DFT results

compound	space group	system	method	remark	result
TiCoPtZn	F-43m	(100) surface, ending in half a plane of CoPt over TiZn	r2SCAN	-	surface energy 2.51 J/m2
corundum (Al2O3)	-	Gd_Al	r2SCAN with HSE06 band edges	-	unpaired electrons outside 4f shells (charge +1) 1; unpaired electrons outside 4f shells (charge 0) 0.00
FePS	P21/c, #14	H_i	r2SCAN with HSE06 band edges	-	unpaired electrons (charge +1) 0.00; unpaired electrons (charge 0) 1
Ti3Sn(111) surface	Pm-3m, #221	top layer Ti3Sn, then Ti3Sn	r2SCAN	-	tensile surface stress averaged over directions 2.3 N/m
HfTa5C4(20-1) surface	C2/m, #12	top layer half a layer of Ta, then 2 C	r2SCAN	-	surface energy 3.48 J/m2
SnTe	Cmcm, #63	-	HSE06	-	calculated layer band gap 1.02 eV
RbBF4(001) surface	Pnma, #62	top layer F, then F and Rb, from the bulk band edges	HSE06	-	electron affinity 0.17 eV
4H-SnS2	-	H_i, in the growth that favours it most	r2SCAN+rVV10 with HSE06 band edges	further charges may be stable	formation energy with Fermi level in mid gap 0.55 eV
RbH2PO3	P21/c	(010) surface, ending in half a plane of H over O (out of H2O), RbO, P, O, 2 H (out of H2O), O, half a plane of H and RbO	r2SCAN	-	filled surface states above valence top 0.46 eV; tensile surface stress averaged over directions 0.1 N/m
La5Ir2	C2/c, #15	dilute Mn solute	r2SCAN	it replaces Ir	heat of solution at saturation 0.50 eV; change of volume 5.3 Å³ per solute atom; solute moment -3.8 μB
MgTa2Ir3Sb3	Cc, #9	O_Sb, site 4a at 0.27 0.42 0.75	r2SCAN with HSE06 band edges	further charges may be stable	transition level above valence band (0/-1) 0.18 eV; transition level below conduction band (0/-1) 1.34 eV; transition level above valence band (-1/-3) 0.71 eV; transition level below conduction band (-1/-3) 0.81 eV
Si	-	(Bi_Si–C_i) defect complex	HSE06	-	binding energy (positive if they attract) (Bi_Si(+1) + C_i(0) → Bi_Si–C_i(+1)) 0.44 eV